compound, space group, case, theory, result
hexagonal Ta2RuN3 (tantalum ruthenium nitride), P-6, in the unit cell of Ta2NbN3, PBEsol, average nearest-neighbor distance 2.054 Å; mean Ru-site bond distance (CN = 6) 2.198 Å
rock-salt ZrN, -, "[110] axis strained by +2%, remaining dimensions unchanged", PBEsol, average nearest-neighbor distance 2.272 Å; minimum first-shell distance around N 2.272 Å; maximum distance from N to its first-shell neighbors 2.295 Å
orthorhombic SrAl2HfO6 (strontium aluminum hafnium oxide), Imm2, "(100)-plane biaxial strain: +3%, cell clamped out of plane", PBE, average nearest-neighbor distance 1.992 Å; minimum first-shell distance around Al 1.876 Å; maximum distance from Al to its first-shell neighbors 2.197 Å
AgNi2Sn, Pmm2, on the lattice of AgCu2Sn, PBEsol, average nearest-neighbor distance 2.690 Å; mean Ni-site bond distance (CN = 12) 2.786 Å
WSSe, -, two-dimensional structure, r2SCAN, average nearest-neighbor distance 2.449 Å; out-of-plane distance between the outermost atoms 3.360 Å; a-axis length 3.249 Å; b 5.621 Å; mean W-site bond distance (CN = 6) 2.473 Å
orthorhombic ordered InTe0.5S0.5, Ima2, [100]–[010] shear strain: +4.5%, PBE, average nearest-neighbor distance 2.826 Å; minimum first-shell distance around Te 2.838 Å; maximum distance from Te to its first-shell neighbors 2.843 Å
VSn2S6, P-3m1, "+3% uniaxial strain along [0001], other dimensions held", rev-vdW-DF2, average nearest-neighbor distance 2.522 Å; minimum first-shell distance around Sn 2.564 Å; maximum distance from Sn to its first-shell neighbors 2.564 Å
ordered WS1.5Se0.5, -, "two-dimensional structure, biaxial strain ε_∥ = +1.5%", PBEsol, average nearest-neighbor distance 2.427 Å; out-of-plane distance between the outermost atoms 3.256 Å; minimum first-shell distance around W 2.401 Å; maximum distance from W to its first-shell neighbors 2.533 Å
orthorhombic CoNi3B2 (cobalt nickel boride), Fmm2, "(001)-plane biaxial strain: +1.5%, cell clamped out of plane", PBE, average nearest-neighbor distance 2.141 Å; minimum first-shell distance around B 2.132 Å; maximum distance from B to its first-shell neighbors 2.167 Å
rhombohedral NaAsSeTe, R3m, in the unit cell of NaSbSeTe, PBEsol, average nearest-neighbor distance 2.895 Å; mean As-site bond distance (CN = 6) 2.861 Å
tetragonal CdSiSb2, P4/mmm, in the unit cell of ZnSiSb2, PBEsol, average nearest-neighbor distance 2.969 Å; mean Cd-site bond distance (CN = 14) 3.251 Å
B20 MnSi, P2_13, "(111)-plane biaxial strain: +3%, cell clamped out of plane", PBE, average nearest-neighbor distance 2.316 Å; minimum first-shell distance around Si 2.284 Å; maximum distance from Si to its first-shell neighbors 2.892 Å
monoclinic Ga2AlInN3P, Pm, "(001)-plane biaxial strain: -3%, cell clamped out of plane", r2SCAN, average nearest-neighbor distance 1.978 Å; minimum first-shell distance around In 2.083 Å; maximum distance from In to its first-shell neighbors 2.357 Å
NiV2S4, C2/m, +1.12% shear strain between [100] and [010], PBE, average nearest-neighbor distance 2.326 Å; minimum first-shell distance around V 2.300 Å; maximum distance from V to its first-shell neighbors 2.861 Å
rhombohedral Na2Sb4O11, R-3c, "(10-10)-plane biaxial strain: +2%, cell clamped out of plane", r2SCAN, average nearest-neighbor distance 2.050 Å; minimum first-shell distance around Sb 1.983 Å; maximum distance from Sb to its first-shell neighbors 2.068 Å
TiSn3S8, -, sheet, r2SCAN, average nearest-neighbor distance 2.519 Å; out-of-plane distance between the outermost atoms 2.952 Å; a-axis length 3.609 Å; b 12.61 Å; mean Ti-site bond distance (CN = 6) 2.470 Å